Rh7IrAl8 (P4/mmm) | derived from r²SCAN and from the RPA on formation and cohesion (on r²SCAN's orbitals) | heat released on formation per unit volume in the random phase approximation 13.21 kJ/cm³